Simulation summary

Compound & Space group & Case & Theory & Calculated band-gap energy [eV] & experimental value \\
\hline
SnO2 & Fddd & - & HSE06 & 3.35 & SnO2 (P42/mnm): band gap 3.7 eV (n-type) \\
ordered GaSe₀.₅S₀.₅ & P3m1, No. 156 & under uniaxial strain of +1.5% in the [11̄00] direction, other dimensions fixed & HSE06+D3(BJ) & 1.91 & - \\
HgYCsF₆ & P312, No. 149 & uniaxially strained by -1% along [0001] & HSE06 & 5.42 & - \\
ordered Hf₀.₅Zr₀.₅O₂ & Cmmm, No. 65 & - & optB88-vdW & 3.66 & - \\
ordered Hf₀.₂₅Zr₀.₅Ti₀.₂₅O₂ & P4̄2m, No. 111 & ε_biax = +1% in the (100) plane, all other strains zero & GW (G0W0@r2SCAN) & 5.31 & - \\
Zn₂AgTi & Fm3̄m, No. 225 & at the lattice parameters of ZrAgZn₂ & HSE06 & 0.00 & - \\
Hf₅Se & C2/m, No. 12 & - & HSE06 & 0.00 & - \\
ordered Na₀.₅Li₀.₅BeSb & C2/m, No. 12 & - & AK13 & 1.37 & - \\